Im-3m Ta(110) on Pnma Co2Si(101) was studied in r2SCAN+rVV10, where its work of interfacial separation equals 5.68 J m⁻², its closest atomic contact across the interface equals 2.31 Å and its contact potential difference V_CPD equals -0.0570 eV.